Computed values

[LDA] AsAuBaSr [F-43m, no. 216]: formation energy = -0.96 eV/atom